First-principles data

The reaction O-H* + O-Ta(NtBu)(NEt2)2* → (O)2Ta(NtBu)(NEt2)* + HNEt2 (later ligand exchange; following O-H* + Ta(NtBu)(NEt2)3 → O-Ta(NtBu)(NEt2)2* + HNEt2; the grafted Ta is bonded to two O and one OH of the surface) on hydroxylated monoclinic-phase HfO2(001) at 7.6 bridging OH per nm² (computational cell spanning 1.06 nm^2) was studied in HSE06-D3(BJ)//r²SCAN+rVV10 (remark: r2SCAN+rVV10 missed its lab check on barriers), where its energy barrier equals 1.15 eV and its reverse barrier height measured from the adsorbed product state equals 1.19 eV.

The reaction Pb* + 2 F* + SiBr4(g) → Pb vacancy + PbFBr(g) + SiFBr3(g) at a top Pb atom (originally bonded to 7 F) on (111) surface of β-PbF2 (in-plane supercell area: 1.35 nm2) was studied in HSE06-D3(BJ)//r²SCAN+rVV10 (remark: r2SCAN+rVV10 missed its lab check on which materials etch; may include a rearrangement of the surface; the vacancy's form may be peculiar to r2SCAN+rVV10), where its overall reaction energy per atom removed equals 2.12 eV.

An indium-for-titanium substitution (In(Ti)) in Ti2AlC (space group P6_3/mmc) was studied in r2SCAN meta-GGA (remark: not checked against measurements), where its solution energy of In relative to bulk In and bulk Ti equals 3.35 eV.

Ruddlesden-Popper Sr5Ti4O13 with 2 La for Sr and 2 Na for Sr in 2 formula units (lowest arrangement found, stress-free, space group P1, the ideal Ruddlesden-Popper cell's axes a ≤ b) was studied in PBEsol on r²SCAN+rVV10 geometries (remark: not checked against measurements; its symmetry isn't settled), where its average Born effective charge of Sr along the a axis equals 2.48 e, its mean Sr BEC along b equals 2.48 e, its Born effective charge along c averaged over all Sr ions equals 2.70 e, its average Born effective charge of Ti along the a axis equals 6.70 e, its mean Ti BEC along b equals 6.69 e and its Born effective charge along c averaged over all Ti ions equals 5.49 e.

Within r2SCAN meta-GGA, an O atom (bonded to 4 In; 3.70 Å from the defect) at interstitial H (charge +1; as a hydroxyl; nearest metals In at 2.8 Å, In at 2.9 Å, In at 2.9 Å, In at 3.0 Å and In at 3.0 Å) in amorphous 10:1:1 indium-gallium-zinc oxide (remark: not checked against measurements; a learned potential made the glass; includes a lasting rearrangement of the glass; without the cell's charged background, about 0.2 eV higher per unit of positive charge; with the core hole its sign may differ) is found to have an initial-state chemical shift of the O 1s binding energy from its mean in the defect-free film of -0.21 eV and an initial-state O 1s core-level binding energy shift relative to the same atom in the defect-free structure of 0.07 eV.

Within PBE0-D3(BJ)//ωB97X-D3(BJ), the gas-phase dissociative ionization e⁻ + AsH(NEtMe)2 → As(NEtMe)2 + H⁺ + 2 e⁻ (remark: not checked against measurements) is found to have a 0 K thermochemical threshold energy of 16.40 eV.

a Si adatom on Al(110) was studied in r²SCAN+rVV10 (remark: not checked against measurements), where its E_ads (vs. isolated atom, negative = bound) equals -4.995 eV.

Within r²SCAN+rVV10, an Al atom (in AlCl; bonded to Cl, and to 3 O of the surface) of the adsorbed product of the step O-H* + O-AlCl2* → (O)2AlCl* + HCl (earlier: AlCl3 monomer binds at O-H and loses Cl as HCl) on SiO2(101) (α-cristobalite, single SiOH: 4.9 nm⁻²) (adsorbate coverage of 0.61 per nm²) (remark: the product may have lower forms) is found to have an interatomic distance between bonded Al and Cl atoms of 2.11 Å, a minimum adsorbate–substrate bond length d(Al–O) of 1.73 Å, an Al-O bond length to surface (max) of 1.93 Å and a Δz above the uppermost heavy atom of the adsorbate-free surface of 0.2 Å.

Within PBEsol on r²SCAN geometries, amorphous Hf41Si11N48 with one Hf atom replaced by Li (averaged over sites) (remark: not checked against measurements; a learned potential made the glass) is found to have a ΔE_sub, reference: bulk Li, bulk Hf of 1.60 eV.

Within DFT (PBEsol), Zn diffusion along the Σ5 (001) twist GB in fcc Cu (remark: the same calculation in r2SCAN missed its lab check) is found to have a Q along [310] (formation + migration) of 0.95 eV, a Q along [-130] (formation + migration) of 0.94 eV, a minimum activation energy over directions, referenced to bulk diffusion of -1.07 eV and a minimum Qgb plus segregation energy, relative to lattice diffusion of -1.20 eV.

Within DFT (PBEsol), hydrogen at the coincidence-lattice interface of rhodium (111) with the oxygen-terminated (0001) face of α-quartz SiO2 (Γ = 1/0.81 atoms/nm², 13:4 interface supercell, twisted by 13.9°, SiO2 lattice strained -1.5% and -1.5%) (remark: the same calculation in r2SCAN missed its lab check; an idealized interface, with no sites tried inside the SiO2; the fracture surfaces are metastable; the bare oxygen-rich face may have a lower form) is found to have a solute-induced change in the work of separation per solute atom in the Rice-Wang model, solute on the Rh side after fracture (negative = embrittling) of -0.79 eV.

Pd on Zr's site in monoclinic ZrO2 (space group P21/c) (charge -1, spin 1/2, about C1 symmetry, nucleus: O with 1 Pd at 2.14 Å and 3 Zr at 2.16 to 2.27 Å, 2.14 Å from the atom with the most spin) was studied in DD-PBE0 on HSE06 geometries, where its ¹⁷O Fermi contact term equals -9.69 MHz, its anisotropic part b of the ¹⁷O hyperfine interaction (A∥ = a_iso + 2b) equals -3.24 MHz, its ¹⁷O CQ equals -3.56 MHz and its Voronoi atomic spin population ρ equals 0.015 electrons.

A fluorine-for-carbon substitution neighboring a silicon-on-carbon antisite defect (F(C)–Si(C)) in 4H-SiC (4H polytype, charge 0, spin 1/2, on the quasi-cubic site of C and the quasi-cubic site of C, about C1 symmetry, nucleus: Si with 4 Si at 2.17 to 2.21 Å, part of the defect, 3.51 Å from the atom with the most spin) was studied in HSE06 hybrid DFT (remark: the isotropic part lacks core polarization), where its isotropic ²⁹Si hyperfine parameter A_iso equals -12.6 MHz and its anisotropic HF interaction constant b for ²⁹Si (defined by A∥ = a + 2b) equals -2.05 MHz.

Within r²SCAN ΔSCF on r²SCAN+rVV10 geometries, a surface O atom (bonded to 3 La, and to Al of the adsorbate; 0.3 Å below the adsorbate-free surface's top heavy atom; one of 2 alike) beside the adsorbed product of the step O-H* + O-AlEt2* → (O)2AlEt* + C2H6 (earlier: AlEt3 monomer binds at O-H and loses Et as C2H6) on hydroxylated hexagonal La2O3(0001), with 10.0 OH per nm² (coverage 0.83 per nm²) (remark: its lab check passed, but had no case like this; one of several forms of this termination; the surface is metastable, as it has a lower form; the substrate's O line converged slowly; the product may have lower forms) is found to have an initial-state O 1s chemical shift referenced to the substrate signal of -0.10 eV.

Within HSE06 at r²SCAN's lattice, a nitrogen-for-oxygen substitution neighboring an interstitial hydrogen atom (N(O)–H(i)) in tetragonal rutile SnO2 (charge 0, Cs symmetry, local vibrational mode: the 2nd highest of 4, a bend or wag of H across its bond to N) is found to have an ω_harm of 1223 cm^-1.

interstitial O near the interface of amorphous Al2O3 on amorphous SiO2 (0.5 Å into the amorphous Al2O3 from interface 2, bonded to 1 O + 1 Si at charge +1, bonded to 1 Al + 1 Si at charge -2) was studied in HSE06 hybrid DFT (remark: one site in one model; the defect moves or rebonds away from this site; not converged with the cell's size; this method missed its lab check), where its effective U for charge state 0 equals 0.77 eV.